DFT results

With DFT (PBEsol), we obtain for VWCN [Pm] (on the lattice of TaWCN) a density of states N(E) averaged over approximately EF ± 0.2 eV of 0.141 states/eV per atom. With DFT-LDA, we obtain for Nb2LuK3O8 [#164] (remark: doubtful) a directional harmonic mean hole mass ⟨1/mh*⟩⁻¹ of 4.203 mₑ. Calculations on Al7P6As [#160] with DFT (PBEsol) (remark: without LO-TO splitting) yield a maximum zone-center phonon frequency (no LO-TO splitting) of 476 cm⁻¹. With GW (G0W0 from r²SCAN), we obtain for AlBNP [#26] ((100) plane strained biaxially by +1.5%) (remark: doubtful: the pseudopotential, basis or grid may have caused an error) a theoretical minimum vertical band gap of 2.192 eV. Calculations on ordered Ta4Al0.5Ga0.5Ge [#89] ((001) plane strained biaxially by +2.4%) with HISS+SOC yield a density of states N(E) averaged over approximately EF ± 0.4 eV of 0.397 states/eV per atom, a ΔE vs. the undeformed cell of 25.72 meV/atom and a ⟨σ∥⟩ (tension positive) of 9.889 GPa. Calculations on Pd2CuSn [I4/mmm] with r2SCAN meta-GGA (remark: without LO-TO splitting) yield a maximum zone-center phonon frequency (no LO-TO splitting) of 191 cm⁻¹. With LAK, we obtain for CrB-type VB a density of states N(E) averaged over approximately EF ± 0.2 eV of 0.292 states/eV per atom and a mean Fermi velocity ⟨vF⟩ of 4.101 10⁵ m/s. Calculations on Co2NiGe2 [#156] with PET-OMat-S (machine-learned potential) (remark: without LO-TO splitting) yield a maximum zone-center phonon frequency (no LO-TO splitting) of 337 cm⁻¹.